A defect pair of Li at the Al position and Mg at the Al position (LiAl–MgAl) in w-aluminum nitride (charge -1, spin 1, about Cs symmetry, nucleus: Al with 4 N at 1.84 to 1.90 Å, 3.87 Å from the atom with the most spin, mean of 2 alike) was studied in DD-PBE0 on HSE06 geometries, where its ²⁷Al quadrupolar coupling constant equals 5.52 MHz and its local spin population from Voronoi analysis equals -0.002 electrons.